Computed values

isolated SnO2(001) slab of 5 cation planes built from the α-PbO2-like Pbcn phase, pristine surface, indexed using lattice parameters 4.7, 5.7 and 5.2 Å
functional: r²SCAN+rVV10
remark: not checked against measurements
effective CN in cation plane 1, numbered from the surface inward and averaged over both faces: 4.8
effective CN in cation plane 2, numbered from the surface inward and averaged over both faces: 6.0
effective CN in cation plane 3, numbered from the surface inward and averaged over both faces: 6.0

Mo(HF)(NH)F(ads) on β-Mo2N(001) (Mo/N-term.)
functional: rev-vdW-DF2
remark: some starts fell apart, so it may be short-lived
shortest Mo_ads–Mo_surf distance: 2.65 Å
shortest interfacial F–Mo bond, adsorbate F to surface Mo: 2.20 Å
shortest interfacial N–Mo bond, adsorbate N to surface Mo: 2.05 Å
maximum Mo-F bond length within the adsorbate: 2.42 Å
adsorbate F–H bond length: 0.95 Å
adsorbate Mo–N bond length: 1.86 Å